Computed values

Formula  Symmetry  Case  Method  Remark  Result  expt.
W4S5Se3  P3m1  -1% biaxial strain in the (0001) plane  DFT (PBE)  -  direction-averaged hole mass mh (harmonic mean) 1.044 m0  -
MoSe2  -  sheet, +2.4% uniaxial strain in its plane, at right angles to a shortest lattice vector  DFT (PBEsol)  -  ionisation energy 5.4 eV  -
AsGaInP  Pmn21, No. 31  -  DFT (PBEsol)  -  formation energy from the elements -0.3 eV per atom  -
Ba3Nb2O9Zr  P4/mmm, No. 123  -  SevenNet-l3i5 (machine-learned potential)  without LO-TO splitting  ω_max(Γ) 519 cm⁻¹  -
antifluorite Rb2S  Fm-3m, No. 225  P = 2 GPa  PBE+D3(BJ)  -  softest optical mode frequency at q = 0 (negative if unstable) 95.49 cm⁻¹; mean electronic dielectric constant ε∞ 3.266; mean long-wavelength refractive index 1.807; optical anisotropy Δn (ne − no) 0.000  -
Bi8Se3S  P3m1  -  DFT (LDA)  -  electronic density of states near the Fermi level (within about 0.4 eV) 0.411 states/eV per atom  -
B2 PbSe  -  -  rev-vdW-DF2  -  Fermi-surface average of vF 4.673 10⁵ m/s; ΔE relative to the B1 phase 209.0 meV/atom  -
zinc-blende InP  F-43m  -  r2SCAN+D3(BJ)  -  Poisson's ratio νH in the Hill approximation 0.290; empirical Vickers hardness estimate 5.242 GPa; polycrystalline longitudinal sound velocity 4.959 km s⁻¹; vt (polycrystal) 2.698 km s⁻¹; θD from the mean sound velocity 304.9 K  Poisson's ratio 0.369 (zincblende, 300 K, stress and strain within {111} plane; derived from measured elastic constants, ultrasonic wave velocity), microindentation hardness 4.1 GPa, longitudinal speed of sound 5.16 km/s, transverse speed of sound 3.103 km/s (zincblende, 300 K, one of two shear modes), Debye temperature 420 K
Al2Ru  Fm-3m, No. 225  -  DFT (PBE)  -  bulk modulus 125 GPa  -
PtRhCu2  C2/m  -  RPBE  -  calculated bandgap 0.0 eV  -
AsClFe  Pmn21, No. 31  P = 7.5 GPa  DFT (PBEsol)  -  distance from Cl to its farthest first-shell neighbor 2.343 angstrom; (V − V0)/V0 -6.451 %  -
AgCdO4V  Pnma, No. 62  uniaxial [001] strain of -2.4%  PBE+U  -  calculated bandgap 1.9 eV  -